Calculated properties

compound, space group, case, method, remark, surface energy [J/m²]
In₂Na₄Te₃(01-18) slab, "R-3m, #166", -, r2SCAN+rVV10, -, 0.32
BiSnNb2S4, P3m1, (0001) surface, r2SCAN+rVV10, -, 0.22
BaLaMgSbO6, Pc, (110) surface, r²SCAN, may be polar, 1.33
GeTe₁₅Zr₉(0001) slab, "P3m1, #156", -, r²SCAN, -, 0.06
Pd2GaSn3, Pcca, (110) surface, r²SCAN, -, 0.74
BrCuHgTe(001) slab, "Pmma, #51", -, r2SCAN+rVV10, -, 0.28
AgBa₄GeHgSb(102) slab, "P4/mmm, #123", -, r²SCAN, perhaps lowered by a distortion, 0.50
Cd₇F₂₀Hg₃(100) slab, "C2/m, #12", -, r2SCAN+rVV10, -, 0.58